Calculated properties

compound	symmetry	system	functional	remark	result
orthorhombic AgPd₂(PO₄)₂	Fddd	-	r2SCAN	without LO-TO splitting	top zone-centre optical mode 1047 cm^-1
monoclinic BaHfGe₂O₇	C2	-	r2SCAN	-	Raman shift Δν̃ of the most intense peak 872 cm^-1; percent area of the most intense Raman band 17; scattering efficiency of the strongest Raman-active phonon 61 ×10⁻⁹ per cm per sr; total Raman scattering efficiency 350 ×10⁻⁹ per cm per sr; average electronic contribution to the dielectric constant 3.48
hexagonal SrTiSi₃O₉	P6̄c2	T/K = 600	r2SCAN	-	100 × F_cubic/F_harmonic at classical thermal displacements 19; percentage contribution of four-phonon processes to the scattering of heat-carrying phonons 15; coherences' conductivity κC as a percentage of total lattice thermal conductivity 42
orthorhombic Ba₃SnO₄	Pmn2₁	n-type carriers	HSE06 with spin–orbit coupling	-	maximum PF/τ at 300 K with a Seebeck coefficient of at least 100 μV/K in magnitude 11 ×10¹⁰ W/(m K² s)
tetragonal lead disulfide	I4/mcm	n-type carriers	HSE06 with spin–orbit coupling	-	Seebeck coefficient S at T = 900 K and doping concentration 1e+18 cm⁻³ -68 μV/K; Seebeck coefficient S at T = 900 K and doping concentration 1e+19 cm⁻³ -237 μV/K; Seebeck coefficient S at T = 900 K and doping concentration 1e+20 cm⁻³ -167 μV/K; Seebeck coefficient S at T = 900 K and doping concentration 1e+21 cm⁻³ -50 μV/K
orthorhombic CaMgAg	Pnma	-	r2SCAN	-	mean phonon frequency ⟨ω⟩ for Ca atoms 142 cm^-1; mean phonon frequency ⟨ω⟩ for Mg atoms 186 cm^-1; mean phonon frequency ⟨ω⟩ for Ag atoms 80 cm^-1
monoclinic niobium diphosphide	C2/m	-	r2SCAN with spin–orbit coupling	The undoped crystal's own electrons and holes change the coefficient by 10 μV/K or more up to 10²⁰ per cm³ at 300 K, up to 10²¹ at 600 K and up to 10²¹ at 900 K, and the second set's often at heavier doping and lower temperature too. Those values, of which some even have their sign reversed, hang on the overlap, and on giving electrons and holes the same relaxation time. r2SCAN can close a real gap. HSE06 gives these bands no gap	thermoelectric power of the undoped crystal along its least conducting principal axis at 300 K 94 μV/K; thermoelectric power of the undoped crystal along its least conducting principal axis at 600 K 104 μV/K; thermoelectric power of the undoped crystal along its least conducting principal axis at 900 K 83 μV/K
trigonal CaGeIrO₆	P3̄1c	-	r2SCAN	-	average self-force constant of Ca 104 N/m; average self-force constant of Ge 371 N/m; average self-force constant of Ir 780 N/m; average self-force constant of O 240 N/m
monoclinic YAg(SO₄)₂	P2₁/m	-	r2SCAN	-	highest LO frequency of the IR-active modes 1280 cm^-1
monoclinic Sr₆AlIr₂O₁₂	C2/m	-	r2SCAN	-	enthalpy of formation -2.51 eV/atom
tetragonal barium hydride iodide	P4/nmm	n-type carriers	HSE06 with spin–orbit coupling	-	Seebeck coefficient S at T = 300 K and doping concentration 1e+18 cm⁻³ -401 μV/K; Seebeck coefficient S at T = 300 K and doping concentration 1e+19 cm⁻³ -211 μV/K; Seebeck coefficient S at T = 300 K and doping concentration 1e+20 cm⁻³ -67 μV/K
monoclinic AlNb(PO₄)₂(SO₄)	Cc	-	r2SCAN	without LO-TO splitting	top zone-centre optical mode 1358 cm^-1